First-principles data

When the reaction O-H* + (O)2Hf(C5H5)(NMe2)* → (O)3Hf(C5H5)* + HNMe2 (later ligand exchange; following O-H* + HfCp(NMe2)3 → O-Hf(C5H5)(NMe2)2* + HNMe2 and then O-H* + O-Hf(C5H5)(NMe2)2* → (O)2Hf(C5H5)(NMe2)* + HNMe2; the grafted Hf is bonded to three O of the surface) on hydroxylated (-111) surface of monoclinic HfO2, bearing 2.3 terminal and 2.3 bridging OH groups per square nanometre (cell cross-section 1.31 nm² parallel to the surface) is calculated with HSE06-D3(BJ)//r2SCAN+rVV10 (remark: not checked against measurements), the reaction energy to the separated products is 1.50 eV, the ΔE_rxn (adsorbed products, before desorption) is 0.15 eV and the ΔE_des of the gaseous product is 1.35 eV.
When the aqueous conversion of [In(C6H5O7)(H2O)3] (octahedral, singlet, ligand bound by 1 alcohol O and 2 carboxyl O, protonated at carboxyl O) to [In(C6H6O7)(OH)(H2O)2] (octahedral, singlet, ligand bound by 1 alcohol O and 2 carboxyl O, protonated at carboxyl O ×2) (balanced by liquid water; ligand, in any protonation state: citrate) is calculated with ωB97M-V/SMD//B3LYP-D4 with no outer waters (remark: not checked against measurements), the standard free energy change ΔG° at 25 °C is 17.1 kJ/mol.
We ran r2SCAN+rVV10 with PBEsol's Born charges and ε∞ on BaTiO3 (perovskite) (-2% biaxially strained (001) film, P4mm structure, pseudo-cubic axes a ≤ b, single-domain fixed-strain response at 0 K) (remark: this method missed its lab check; the cell is polar, so this may be a frozen ferroelectric's response) and found that its average static permittivity ⟨ε_s⟩ is 214, its zero-frequency dielectric constant for E ⊥ film plane is 21.2, its static κ along the a axis is 310, its static dielectric tensor component ε_bb is 310 and its static permittivity parallel to the c axis is 21.2.
When a free-standing (-111) film of 2 cation layers cut from monoclinic (P21/c) ZrO2 (with 4 × (O replaced by 2 F) on each face per 44 Å² cell) is calculated with r2SCAN on r2SCAN+rVV10 geometries (remark: not checked against measurements; it may have no barrier to the lower form; only metastable), the surface formation energy (mean of both faces, relative to the crystal and free HF and H2O at 0 K) is -1.13 J m-2, the energy measured from bulk monoclinic (P21/c) and reservoirs of free HF and H2O at 0 K is -783.5 meV per cation, the reaction energy relative to the bare film per O replaced by 2 F, consuming HF and releasing H2O (negative if favorable) is -1.553 eV and the absolute vacuum-level difference between the two surfaces is 0.06 eV.